First-principles data

When a parallel bilayer of Bi2Se3 on InSe midway between AbbA BcAbC and AbbA CaBcA stacking (stacking listed bottom to top, anions in uppercase, layers strained to a common in-plane lattice constant) is calculated with rev-vdW-DF2 (remark: not checked against measurements; sensitive to the choice of valence shells), the energy relative to AbbA BcAbC stacking is 20.72 meV per unit cell and the van der Waals gap (distance between facing atomic planes) is 3.034 angstrom.